DFT results

Compound  System  Method  Remark  Result
gas-phase reaction Zr(NHtBu)4 → Zr(NH2)(NHtBu)3 + Me2C=CH2  -  ωB97M(2)//PBE0-D3(BJ)  not checked against measurements  ΔrH(298 K) 71.2 kJ/mol
gas-phase reaction HF + cyclo[CH2SiH2CH2SiH2] → CH3SiH2CH2SiH2F  second reactant: a molecular model of a carbosilane ring of two Si; surface modeled: a low-k organosilicate  r2SCAN-D4//ωB97X-D3(BJ)  not checked against measurements  reaction enthalpy ΔH_r (298 K) -220.1 kJ/mol
the gas-phase reaction CH2NH → HCN + H2  -  ωB97M(2)//PBE0-D3(BJ)  not checked against measurements  heat of reaction, ΔH, at 298 K 42.7 kJ/mol
the gas-phase abstraction VOCl3 + SiH3 → VOCl2 + SiH3Cl  -  PW6B95-D3(BJ)//ωB97X-D3(BJ)  the same calculation in ωB97M-V missed its lab check on transition metals' reaction enthalpies  reaction enthalpy ΔH_r (298 K) -151.5 kJ/mol
bimolecular gas-phase abstraction step OH + Ga(C₂H₅)₃ → H₂O + Ga(C₂H₄)(C₂H₅)₂  -  r2SCAN-D4//ωB97X-D3(BJ)  -  reaction enthalpy ΔH_r (298 K) -124.3 kJ/mol
the gas-phase ligand exchange SiHCl3 + AlI3 → SiCl3I + AlHI2  -  PW6B95-D3(BJ)//ωB97X-D3(BJ)  not checked against measurements  reaction enthalpy ΔH_r (298 K) 71.7 kJ/mol
the gas-phase reaction Rh(tfac)3 + H2 → RhH(tfac)2 + Htfac  tfac: trifluoroacetylacetonato  r2SCAN-D4//PBE0-D3(BJ)  not checked against measurements  ΔrH(298 K) 88.5 kJ/mol
bimolecular gas-phase exchange AlCl₃ + AlH(CH₃)₂ → AlHCl₂ + Al(CH₃)₂Cl  -  r2SCAN-D4//ωB97X-D3(BJ)  not checked against measurements  reaction enthalpy ΔH_r (298 K) -26.9 kJ/mol
gas-phase oxidative addition IrCp + H2 → IrH2Cp  -  PW6B95-D3(BJ)//ωB97X-D3(BJ)  the same calculation in ωB97M-V missed its lab check on transition metals' reaction enthalpies; strong spin-orbit coupling is left out  reaction enthalpy ΔH_r (298 K) -252.0 kJ/mol
gas-phase reaction HfCp2Cl2 → HfCp2Cl + Cl  -  ωB97M(2)//PBE0-D3(BJ)  not checked against measurements  heat of reaction, ΔH, at 298 K 452.1 kJ/mol
gas-phase reaction Al(N(CH3)2)Br2 → Al(N(CH3)2)Br + Br  -  ωB97M-V//PBE0-D3(BJ)  not checked against measurements  heat of reaction, ΔH, at 298 K 424.4 kJ/mol
the gas-phase reaction cymene → cyclo[C(C(CH2)(CH3))CHCHC(CH3)CHCH] + H2  cymene: p-cymene  optB88-vdW//PBE0-D3(BJ)  not checked against measurements  heat of reaction, ΔH, at 298 K 98.6 kJ/mol
the gas-phase reaction Al(CH3CH(CH2)CH3)2(acac) → Al(CH3CH(CH2)CH3)(acac)(CH3) + CH3CHCH2  acac: acetylacetonate  r2SCAN-D4//PBE0-D3(BJ)  not checked against measurements  heat of reaction, ΔH, at 298 K 79.0 kJ/mol
bimolecular gas-phase exchange Ti(CH₃)Cl₃ + SiH₂Cl₂ → TiCl₄ + SiH₂ClCH₃  -  PW6B95-D3(BJ)//ωB97X-D3(BJ)  not checked against measurements  reaction enthalpy ΔH_r (298 K) -69.2 kJ/mol
vapor-phase CH₄ addition to MoO₂Cl₂ producing Mo(CH₃O)(OH)Cl₂  -  ωB97M-V//ωB97X-D3(BJ)  not checked against measurements  reaction enthalpy ΔH_r (298 K) 87.7 kJ/mol; ΔG_r at 1 bar and 100 °C 125.8 kJ/mol; ΔG_r at 1 bar and 200 °C 136.9 kJ/mol; ΔG_r at 1 bar and 300 °C 147.9 kJ/mol; ΔG_r at 1 bar and 400 °C 158.8 kJ/mol
gas-phase reaction tmeda → CH3N(CH3)CHCH2 + HN(CH3)2  tmeda: tetramethylethylenediamine  ωB97M(2)//PBE0-D3(BJ)  not checked against measurements  heat of reaction, ΔH, at 298 K 55.0 kJ/mol
the gas-phase silylation SiHCl3 + Si2H6 → SiH3SiCl3 + SiH4  -  ωB97M-V//ωB97X-D3(BJ)  not checked against measurements  reaction enthalpy ΔH_r (298 K) -3.2 kJ/mol; ΔG_r at 1 bar and 100 °C 1.0 kJ/mol; ΔG_r at 1 bar and 200 °C 2.6 kJ/mol; ΔG_r at 1 bar and 300 °C 4.3 kJ/mol; ΔG_r at 1 bar and 400 °C 6.1 kJ/mol
gas-phase ligand exchange Pt(CH3)3Cp + AlH3 → PtH(CH3)2Cp + AlH2(CH3)  -  r2SCAN-D4//ωB97X-D3(BJ)  not checked against measurements  reaction enthalpy ΔH_r (298 K) -59.8 kJ/mol
bimolecular gas-phase exchange IrCl₃ + Al(CH₃)₃ → Ir(CH₃)Cl₂ + Al(CH₃)₂Cl  -  r2SCAN-D4//ωB97X-D3(BJ)  not checked against measurements; strong spin-orbit coupling is left out  reaction enthalpy ΔH_r (298 K) -161.5 kJ/mol
gas-phase reaction Cu(P(CH3)3)Cp → CuCp + P(CH3)3  -  ωB97M(2)//PBE0-D3(BJ)  not checked against measurements  heat of reaction, ΔH, at 298 K 243.3 kJ/mol
the gas-phase protolysis AlF3 + (CH3)2NNH2 → Al(CH3N(CH3)NH)F2 + HF  -  ωB97M-V//ωB97X-D3(BJ)  -  reaction enthalpy ΔH_r (298 K) 54.2 kJ/mol; ΔG_r at 1 bar and 100 °C 61.8 kJ/mol; ΔG_r at 1 bar and 200 °C 63.7 kJ/mol; ΔG_r at 1 bar and 300 °C 65.4 kJ/mol; ΔG_r at 1 bar and 400 °C 66.9 kJ/mol
gas-phase oxidative-addition pathway from PtCl₂(CO) + CH₄ to PtH(CH₃)Cl₂(CO)  -  PBE0-D3(BJ)//ωB97X-D3(BJ)  the same calculation in ωB97M-V missed its lab check on transition metals' reaction enthalpies; a species has a lower, rearranged form  reaction enthalpy ΔH_r (298 K) 40.4 kJ/mol
gas-phase reaction Fe(iPr-amd)2 + H2O → Fe(OH)(iPr-amd) + HiPr-amd  iPr-amd: N,N'-diisopropylacetamidinato  ωB97M-V//PBE0-D3(BJ)  not checked against measurements  ΔrH(298 K) 45.6 kJ/mol; Gibbs free energy of reaction at 298 K and 1 bar 26 kJ/mol; Gibbs free energy of reaction at 500 K and 1 bar 10 kJ/mol; Gibbs free energy of reaction at 700 K and 1 bar -6 kJ/mol
gas-phase reaction P(OEt)3 → P(OH)(OEt)2 + C2H4  -  ωB97M-V//PBE0-D3(BJ)  not checked against measurements  ΔrH(298 K) 61.9 kJ/mol; Gibbs free energy of reaction at 298 K and 1 bar 13 kJ/mol; Gibbs free energy of reaction at 500 K and 1 bar -23 kJ/mol; Gibbs free energy of reaction at 700 K and 1 bar -58 kJ/mol
gas-phase reaction SrEt2 → SrHEt + C2H4  -  CCSD(T)//PBE0-D3(BJ)  not checked against measurements  ΔrH(298 K) 91.2 kJ/mol
bimolecular gas-phase exchange NbCl₅ + AlH(CH₃)₂ → NbHCl₄ + Al(CH₃)₂Cl  -  r2SCAN-D4//ωB97X-D3(BJ)  not checked against measurements  reaction enthalpy ΔH_r (298 K) -62.4 kJ/mol
gas-phase reaction In(iBu)Cl2 → InHCl2 + Me2C=CH2  -  PBE0-D3(BJ)  not checked against measurements  ΔrH(298 K) 111.2 kJ/mol; reaction entropy at a temperature of 298 K and a pressure of 1 bar 167 J/(mol K)
gas-phase reaction Te(NMe2)2 + H2O → Te(NMe2)(OH) + HNMe2  -  r2SCAN-D4//PBE0-D3(BJ)  not checked against measurements  ΔrH(298 K) 2.5 kJ/mol
gas-phase protolysis Ru(C2H5)Cp(CO)2 + N2H4 → Ru(NH2NH)(C2H5)(CO)2 + CpH  -  PBE0-D3(BJ)//ωB97X-D3(BJ)  the same calculation in ωB97M-V missed its lab check on transition metals' reaction enthalpies  reaction enthalpy ΔH_r (298 K) 132.0 kJ/mol
gas-phase reaction ScCl3 + NH3 → ScCl2(NH2) + HCl  -  CCSD(T)//PBE0-D3(BJ)  not checked against measurements  ΔrH(298 K) 87.0 kJ/mol
gas-phase reaction Ti(NHEt)(NMe2)3 → Ti(NH2)(NMe2)3 + C2H4  -  ωB97M-V//PBE0-D3(BJ)  not checked against measurements  ΔrH(298 K) 68.6 kJ/mol; Gibbs free energy of reaction at 298 K and 1 bar 19 kJ/mol; Gibbs free energy of reaction at 500 K and 1 bar -18 kJ/mol; Gibbs free energy of reaction at 700 K and 1 bar -55 kJ/mol
the gas-phase reaction BHCl2 → BHCl + Cl  -  r2SCAN-D4//PBE0-D3(BJ)  not checked against measurements  heat of reaction, ΔH, at 298 K 498.5 kJ/mol